DFT results

Na2PdPtCuAg [P-1], (100) surface; r²SCAN; r²SCAN adsorption energy E_ads of molecularly adsorbed H₂O: -0.65 eV